{"formula": "Cu2TaNbO6", "sg": "R3, No. 146", "case": "in the Na2TaNbO6 lattice", "xc": "DFT-PBE", "average nearest-neighbor distance [Å]": 1.972, "mean Cu-site bond distance (CN = 6) [Å]": 2.505}
{"formula": "GaAlNP", "sg": "P3m1", "case": "-1% biaxial strain in the (0001) plane", "xc": "PET-OMAD-S+D3(BJ) (machine-learned potential)", "strain energy [meV per atom]": 2.001, "mean in-plane stress σ_∥ (positive = tensile) [GPa]": -2.200}
{"formula": "GeSe", "case": "ultrathin sheet", "xc": "rVV10", "CBM depth below vacuum [eV]": 3.57}
{"formula": "NiP2SiSe6", "sg": "C2, No. 5", "xc": "rev-vdW-DF2", "mean Si-site bond distance (CN = 6) [Å]": 2.680}
{"formula": "MnSe", "sg": "P63/mmc, No. 194", "case": "+1% (10-10) biaxial strain", "xc": "DFT-PBEsol", "lowest optical-branch frequency at the BZ center (negative for an imaginary mode) [cm-1]": 92.09}
{"formula": "PbLi2Sn", "sg": "Fm-3m, No. 225", "case": "under +1.5% shear between [110] and [001]", "xc": "DFT-PBE", "remark": "without LO-TO splitting", "highest-frequency Γ mode without LO–TO splitting [cm-1]": 264}
{"formula": "Pt4GePb", "sg": "P-6m2, No. 187", "xc": "DFT-r2SCAN", "enthalpy of formation [eV atom⁻¹]": -0.01}
{"formula": "MnNi3Ge2O8", "sg": "Pmc21", "xc": "PBE+U", "atomic volume [A^3/atom]": 11.4}
{"formula": "CuZr", "sg": "Cm", "case": "+2% biaxial strain in the (100) plane, other dimensions held", "xc": "DFT-PBE", "average nearest-neighbor distance [Å]": 2.698, "distance from zirconium to the closest atom in its first coordination shell [Å]": 2.770, "distance from zirconium to the furthest atom in its first coordination sphere [Å]": 3.441}
{"formula": "NbSnS4", "case": "ultrathin sheet, uniaxial strain ε_yy = +1.5%, y in-plane and ⊥ shortest lattice vector", "xc": "DFT-PBEsol", "in-plane strain perpendicular to the loading direction [%]": -0.314}
{"formula": "orthorhombic perovskite SrSnO3", "sg": "Pnma, No. 62", "case": "uniaxial strain ε = +2% along [010]", "xc": "PBE+D3", "effective mass of electrons [m_0]": 0.40}
{"formula": "ScAlN2", "sg": "P4/mmm, No. 123", "xc": "DFT-PBEsol", "atomic volume [A^3/atom]": 9.9}